First-principles data

| Formula | Case | Method | Remark | Result |
|---|---|---|---|---|
| an O vacancy with added H near the interface of monoclinic HfO2(001) on amorphous SiO2 | 1.5 Å into the monoclinic HfO2 from interface 1 | HSE | one site in one model; the defect moves or rebonds away from this site; the passivant doesn't stay bonded at the defect; its depth differs with its charge; not checked against measurements | passivation reaction energy (negative if exothermic) exchanging atoms with H2 molecules (Fermi level at mid-gap of monoclinic HfO2) 0.06 eV |
| O dangling bond (backed by one Si) with added H near the interface of SiO2 on Si(111) (model 2) | at a depth of 0.7 Å in amorphous SiO2 from interface 2 | HISS | one site in one model; a lower structure may be missing; the same calculation in HSE06 missed its lab check | passivation reaction energy (negative if exothermic) exchanging atoms with H2 molecules (Fermi level at mid-gap of Si) -2.27 eV |
| O vacancy with added H near the HfO2/Si(001) interface | 6.5 Å into amorphous HfO2 from interface 1, the upper Si(001) face against HfO2 | HSE | one site in one model; a lower structure may be missing; not checked against measurements | passivation reaction energy (negative if exothermic) exchanging atoms with H2 molecules (Fermi level at mid-gap of Si) -1.11 eV |
| interfacial N dangling bond backed by two Ga and one Al, with H added, in Si3N4 on the polar faces of Al0.25Ga0.75N | interface 2 (Si3N4 on N-polar Al0.25Ga0.75N(000-1)), 1.1 Å into the Al0.25Ga0.75N | r²SCAN | one site in one model; a lower structure may be missing; not checked against measurements | passivation reaction energy (negative if exothermic) exchanging atoms with H2 molecules (Fermi level at mid-gap of Al0.25Ga0.75N) -2.04 eV |